Computed values

| formula | space group | system | measured | method | remark | result |
|---|---|---|---|---|---|---|
| FeVO4 | Imma | neutral Fe vacancy, 24-atom cell | undoped FeVO4 (phase I, P-1): band gap 2.1 eV | CAM-B3LYP | - | calculated largest E_g near the Fermi energy 3.541 eV; calculated E_LUMO − E_HOMO 3.541 eV; net μ_spin per cell 4 μB; largest on-site spin moment 3.175 μB |
| ordered Sn₀.₃₁₂₅Ge₀.₃₁₂₅Si₀.₃₇₅ | No. 156 | - | - | DFT-HSE06 | - | calculated largest E_g near the Fermi energy 0.282 eV; calculated E_LUMO − E_HOMO 0.282 eV |
| Tl₂PtCl₆ | No. 225 | Te substituting for Cl (Te_{Cl}), sublattice concentration 1/24 | - | DFT-r2SCAN | - | net μ_spin per cell 1 μB; largest on-site spin moment 0.449 μB |
| ordered Mg₀.₂₅Cd₀.₇₅S₀.₅Se₀.₅ | No. 42 | - | - | DD-r2SCANH | - | calculated largest E_g near the Fermi energy 2.791 eV; calculated E_LUMO − E_HOMO 2.791 eV |
| KBa₂BiO₅ | No. 71 | N substituting for O (N_{O}) (next to 1 Bi), sublattice concentration 1/20 | - | MACE-MPA-0 (machine-learned potential) | - | substitution energy E_sub 4.74 eV |
| (110) MgZr₄Cu surface | No. 123 | slab thickness = 8.8 Å | - | DFT-PBEsol | - | vacuum work function 3.64 eV |
| SrPdAuSn₂ | No. 129 | - | - | r2SCAN+SOC | - | calculated energy gap 0.00 eV |
| MgAg2Zn | Fm-3m | (110) surface, 4.5 Å film | - | DFT-PBEsol | doubtful | electronic DOS in a window of about ±0.2 eV centered on the Fermi energy 0.485 states/eV per atom |
| (110) TiRu₅Al₄ surface | No. 123 | slab thickness = 6.4 Å | - | DFT-HSE06 | - | vacuum work function 4.76 eV |
| Nb4Pd5 | I4/mmm | neutral Pd-on-Nb antisite, 27-atom cell, Pd-rich | - | DFT-PBEsol | - | energy of formation -0.86 eV |
| CaMnIn₄Se₈ | No. 160 | Si substituting for In (Si_{In}) (6-fold site), sublattice concentration 1/8 | - | DFT-r2SCAN | - | electronic DOS in a window of about ±0.4 eV centered on the Fermi energy 0.104 states/eV per atom; spin polarization near E_F 0.62 %; net μ_spin per cell 9.905 μB; largest on-site spin moment 4.509 μB |
| Mg₄Pt₄Zn₃In | No. 215 | - | - | DFT-r2SCAN | - | average volume per atom 19.1 Å3/atom |
| Zn₂V₃O₈ | No. 12 | Nb substituting for vanadium (Nb_{V}) (site 1 of 2), sublattice concentration 1/6 | - | r2SCAN+D3(BJ)-ATM | - | net μ_spin per cell 2 μB; largest on-site spin moment 1.447 μB |
| NiB4 | R-3m | N substituting for B (7-fold site), 1 in 52 | - | DFT-PBEsol | - | electronic DOS in a window of about ±0.4 eV centered on the Fermi energy 0.173 states/eV per atom |
| Ca₃Cu₂ | No. 127 | Sc substituting for Ca (Sc_{Ca}) (6-fold site), sublattice concentration 1/18 | - | PET-OMAD-S (machine-learned potential) | - | substitution energy E_sub 0.23 eV |
| TiTaCr4 | F-43m | Mn substituting for Ti, 1 in 4 | - | DFT-r2SCAN | - | electronic DOS in a window of about ±0.4 eV centered on the Fermi energy 0.659 states/eV per atom; spin polarization near E_F 14.79 %; net μ_spin per cell 4.415 μB; largest on-site spin moment 3.650 μB |
| (001) PtAg₈ surface | No. 139 | slab thickness = 4.0 Å | - | DFT-r2SCAN | doubtful | vacuum work function 4.57 eV |
| (110) Co₃Zn surface | No. 123 | slab thickness = 7.1 Å | - | DFT-r2SCAN | - | ⟨d_NN⟩ 2.446 Å; slab thickness between the outermost nuclei 5.750 Å; smallest interatomic separation 2.383 Å |
| W3MoS5Te3 | Pm | Cl substituting for S (site 4 of 5), 1 in 10 | - | HSE12s | doubtful | calculated largest E_g near the Fermi energy 0.374 eV; net μ_spin per cell 1 μB; largest on-site spin moment 0.370 μB |
| Nb₂S | No. 12 | N substituting for S (N_{S}) (site 1 of 2), sublattice concentration 1/12 | - | optB88-vdW | - | electronic DOS in a window of about ±0.4 eV centered on the Fermi energy 0.588 states/eV per atom |
| (11-20) LuPtP surface | No. 187 | slab thickness = 10.1 Å | - | DFT-HSE06 | - | vacuum work function 4.29 eV |
| CaCr₂B₆ | No. 71 | - | - | DFT-r2SCAN | - | electronic DOS in a window of about ±0.4 eV centered on the Fermi energy 0.405 states/eV per atom |
| (010) Ba₂PtPd surface | No. 11 | slab thickness = 9.2 Å | - | PET-OMat-S (machine-learned potential) | - | E_surf 0.49 J/m^2 |
| ZrCoC | P-62m | - | - | PBEsol+DMFT | - | calculated energy gap 0.00 eV |